According to LAK on r²SCAN geometries, a Zn atom (bonded to 3 O; to 4 O without the defect; 2.26 Å from the defect) at an O vacancy (charge 0; the missing O was bonded to 1 Ga and 3 Zn; nearest metals Ga at 1.4 Å, Zn at 1.7 Å, Zn at 1.7 Å, Zn at 2.3 Å and Zn at 3.3 Å) in amorphous InGaZnO_x (In/Ga/Zn molar ratio 1/1/2) (remark: such values missed their lab check; a learned potential made the glass) has a quadrupole coupling C_Q of ⁶⁷Zn of 44.6 MHz.
According to r²SCAN + T-matrix and Boltzmann transport, S incorporated on the Sb sublattice in AlSb (F-43m, cubic) (charge +1, no free-carrier scattering, 1e20 defects/cm³, 300 K, relaxation-time approximation) (remark: this method missed its lab check on dopants that give free carriers; the defect's scattering is probably a little low) has a phonon frequency (below which 50% of the heat is carried) of 1.2 THz and a phonon mean free path (below which 50% of the heat is carried) of 490 nm.
According to harmonic transition-state theory on optB88-vdW//rev-vdW-DF2, MoO2Br2* → MoOBr2* + O* on Cl-precovered, Si-terminated Mo3Si(110) (7.4 Cl/nm²) (1.35 nm² cell) (remark: the same calculation in rev-vdW-DF2 missed its lab check on clean surfaces' barriers; the layer rearranges into a higher form than its reference, and a lower one may exist; the saddle has no imaginary mode on a rigid slab; may be too fast, as any rise to the separated fragments isn't counted) has a log10 of the forward rate constant in s⁻¹ (200 °C) of 2.5, a log10 of the forward rate constant in s⁻¹ (300 °C) of 4.1 and a log10 of the forward rate constant in s⁻¹ (400 °C) of 5.2.
According to PBEsol at r²SCAN's lattice, Si incorporated on the Ge sublattice next to a missing O atom in rutile GeO2 (P42/mnm, tetragonal) (charge 0, C2v symmetry) has a bond length Si-O (the shortest at the defect) of 1.684 Å.
According to HISS, Mo incorporated on the Ga sublattice in β-Ga2O3 (C2/m, monoclinic) (on the Ga site with 6 O neighbours at a mean 2.00 Å, net spin 1 μB at charge +2 and 2 μB at charge +1) (remark: the carrier changes its orbital on the way; from an extrapolated curve; such barriers missed their lab check, and real ones can be far lower) has a classical capture barrier from the configuration-coordinate curves (electron capture at charge +2) of 0.80 eV.
At the r²SCAN+rVV10//rev-vdW-DF2 level, NH2NH adsorbed on Ru(10-15) precovered with 2,4-dimethylpentadienyl at 1.2 per nm² (1.69 nm² cell, dmpd: 2,4-dimethylpentadienyl) (remark: the same calculation in rev-vdW-DF2 missed its lab check on clean surfaces; the clean surface was searched harder than the layer; the clean surface's cell may differ in width) shows a change in adsorption energy from the clean surface (positive if weaker) of 0.31 eV.
At the HSE06 ΔSCF on r²SCAN+rVV10 geometries level, a surface O atom (bonded to 3 Hf, and to Ti of the adsorbate; 1.3 Å below the adsorbate-free surface's top heavy atom) beside intact adsorbed Ti(OMe)4 on (-111)-oriented monoclinic HfO2 after surface hydroxylation (2.3 × 10¹⁴ terminal and 2.3 × 10¹⁴ bridging OH groups/cm²) (coverage 0.76 per nm²) (remark: its lab check passed, but had no case like this; a bond of the surface opens) shows a core-level O 1s binding energy (from the vacuum level of the adsorbate-free surface, calibrated to one measured line) of 535.76 eV and a core-level O 1s binding-energy shift (relative to the substrate's own line) of 0.56 eV.
At the ωB97X-D3(BJ) level, the reactant complex of the gas-phase abstraction RhH(CO)4 + NH2 → Rh(CO)4 + NH3 (doublet) shows an entropy at 298 K and 1 bar relative to the separated reactants of -102.9 J/(mol K), a total Hirshfeld charge on the first reactant's atoms of 0.01 e and a net spin population on the first reactant's atoms of 0.04.
At the rev-vdW-DF2//r²SCAN+rVV10 level, the reaction O-Zr(C5H5)(NMe2)2* + H2O → O-Zr(C5H5)(NMe2)(OH)* + HNMe2 (co-reactant's ligand exchange; following O-H* + ZrCp(NMe2)3 → O-Zr(C5H5)(NMe2)2* + HNMe2; the grafted Zr is bonded to two O of the surface) on amorphous InGaZnO4 with 6.9 OH per nm² (1.16 nm² cell) (remark: not checked against measurements; one patch of a glass that a learned potential made) shows an adsorption energy before reaction (negative if bound) of -0.88 eV, a reaction energy (from the separated reactants to the separated products) of 0.58 eV, a reaction energy (from the separated reactants to the separated products, at the best site found) of -0.49 eV, a reaction energy (from the separated reactants to the adsorbed products, before desorption) of -1.01 eV and a desorption energy of the gaseous product of 1.59 eV.
According to DD-RSH-CAM, Si incorporated on the O sublattice in zincite (ZnO) has a highest stable charge of 6 e.
According to harmonic transition-state theory on RPBE//rev-vdW-DF2, the reaction Si2H6* → SiH3SiH2* + H* on Si-terminated CoSi2(111) precovered with 4.0 (Cp) per nm² (1.49 nm² cell) (remark: the layer has a lower arrangement that the search missed) has a log10 of the reaction probability per collision from the gas (300 °C, if the layer doesn't block it) of -21.6.
According to optB88-vdW//rev-vdW-DF2, CH3O adsorbed on the Ir(211) surface with 1.6 preadsorbed EtCp ligands per nm² (1.82 nm² cell) (remark: the same calculation in rev-vdW-DF2 missed its lab check on clean surfaces; the clean surface's cell may differ in width) has a change in adsorption energy from the clean surface (positive if weaker) of 0.07 eV.
At the HSE06 ΔSCF on r²SCAN+rVV10 geometries level, an O atom (in C2H3O2; bonded to C; accepting an H bond from O) of the adsorbed product of the step OH* + AcOH → OAc* + H2O on hydroxylated rutile SnO2(110) (OH_t 4.7 nm⁻², OH_br 4.7 nm⁻²) (coverage 0.78 per nm²) (remark: not checked against measurements; the product may have lower forms) shows a core-level O 1s binding-energy shift (relative to O bonded to C in gaseous AcOH) of -1.16 eV.
At the r²SCAN+rVV10 level, a zero-bias MIM junction of FE HfO2(111) (Pca2_1) with Ru(0001) on both sides (6 cation planes thick, hcp Ru strained to fit the film, abrupt single-domain model, polarization counted from cubic fluorite, with 1/2 H added for each outermost cation at its top interface) (remark: not checked against measurements) shows a difference between the polarities in the two interfaces' mean electron barrier (polarized up minus down) of -0.14 eV, an energy difference between the polarities (polarized up minus down) of -0.16 J/m² and a voltage on the top electrode that makes both polarities equally stable (to first order) of 0.24 V.
At the r2SCAN meta-GGA level, vanadium incorporated on the Ti sublattice in tetragonal SrTiO3 (I4/mcm, tetragonal) (charge +1) shows a Bader charge of O (one atom 4.4 Å from the defect's centre) of -1.29 e.
According to DD-r²SCAN, Si on N's site next to Si on N's site in β-Si3N4 (P63/m) (in its lowest form at each charge) (remark: not checked against measurements) has a lowest principal value of the elastic dipole (positive if it expands the crystal) (charge -2, Fermi level at the valence band top) of 9.8 eV, a middle principal value of the elastic dipole (positive if it expands the crystal) (charge -2, Fermi level at the valence band top) of 44.1 eV and a highest principal value of the elastic dipole (positive if it expands the crystal) (charge -2, Fermi level at the valence band top) of 59.6 eV.
At the HSE06 hybrid DFT level, C incorporated on the B sublattice next to Mg incorporated on the B sublattice in cubic BN (charge -1, spin 1/2, about C1 symmetry, nucleus: C with 3 N at 1.40 to 1.48 Å, part of the defect and with the most spin) (remark: this charge is never the stable one) shows a principal ¹³C hyperfine value (smallest in size) of 165 MHz, a principal ¹³C hyperfine value (middle in size) of 166 MHz, a principal ¹³C hyperfine value (largest in size) of 382 MHz and a core-polarization part of the isotropic ¹³C hyperfine coupling of -87.1 MHz.
At the PBEsol on HSE06 geometries level, Au on a lattice site next to Sn on a lattice site in diamond cubic Si (Fd-3m, cubic) (charge +1, spin 1, about C3v symmetry, nucleus: Si with 4 Si at 2.35 to 2.36 Å, 5.94 Å from the atom with the most spin, mean of 6 alike) (remark: the ground state is unsure; the isotropic part lacks core polarization) shows an isotropic ²⁹Si hyperfine coupling a of -7.19 MHz and an axial ²⁹Si hyperfine coupling b (A∥ = a + 2b) of -2.04 MHz.
According to r²SCAN+rVV10, the band of the symmetric Si-C stretch of CH3 bonded to Si (mixed with the symmetric Si-O stretch of O bonded to two Si; one mode per cell) at the reacting site before the step O-SiMe3* + HfCl4 → O-HfCl3* + SiMe3Cl (earlier: SiMe3(NMe2) binds at O-H and loses NMe2 as HNMe2) on α-cristobalite SiO2(101) with 4.9 single silanols per nm² (1.6 nm² cell) has a mean length of the stretching bonds of 1.860 Å and a Cartesian force constant between the bond's two atoms (along the bond) of 15.3 eV/Å².
According to RPBE//r²SCAN+rVV10, the reaction H(g) + CH3* → CH2* + H2(g) (abstraction by a radical) at a surface Si atom on otherwise H-saturated 3C-SiC(001)-2×1 slab (a neighbouring Si bears H, 1.52 nm² cell) (remark: not checked against measurements) has a reaction energy (from the separated reactants to the separated products) of -0.40 eV, a reaction energy (from the separated reactants to the adsorbed products, before desorption) of -0.37 eV and a desorption energy of the gaseous product of -0.03 eV.
At the HSE06 hybrid DFT level, Ge incorporated on the Al sublattice next to S incorporated on the N sublattice in 2H-AlN (charge +1, spin 1/2, about Cs symmetry, nucleus: Al with 4 N at 1.87 to 1.90 Å, 3.21 Å from the atom with the most spin, mean of 2 alike) (remark: this charge is never the stable one) shows a quadrupole coupling eQVzz/h of ²⁷Al of -1.79 MHz, a field-gradient asymmetry η of 0.52, a net spin on the atom (in its Voronoi cell) of 0.009 electrons, a net s spin on the atom (in its PAW sphere) of 0.001 electrons, a net p spin on the atom (in its PAW sphere) of 0.002 electrons and a net d spin on the atom (in its PAW sphere) of 0.002 electrons.
According to rev-vdW-DF2//r²SCAN+rVV10, the removal of one surface atom as CuCl(g) on HCl-adsorbed Cu2O(111) (surface density 7.3 HCl nm⁻², no preadsorbed species) (1.24 nm² cell) (remark: not checked against measurements; a rebuilt layer, which a real surface needn't reach; an upper bound) has a removal energy (at the easiest site found, with any ligands taken from the surface) of 2.48 eV.
At the harmonic transition-state theory on rev-vdW-DF2 level, CH3OH(a) → CH3O(a) + H(a) on Rh(211) precovered with 1.7 hexafluoroacetylacetonato ligands/nm² (1.78 nm² cell, hfac: hexafluoroacetylacetonate) (remark: this method missed its lab check on clean surfaces' barriers; the layer has a lower arrangement that the search missed; the search may have missed a lower arrangement of the layer; any barrier to entering the layer is left out) shows a log10 of the reaction probability per collision from the gas (300 °C, if the layer doesn't block it) of -0.8.
At the LAK on r²SCAN geometries level, an O atom (bonded to 1 Ga and 2 Zn at 1.83 to 1.92 Å) in amorphous oxide of Ga and Zn in the atomic ratio 1:2 (defect-free, quenched sample 5) (remark: such values missed their lab check; a learned potential made the glass) shows a quadrupole coupling C_Q of ¹⁷O of 3.61 MHz.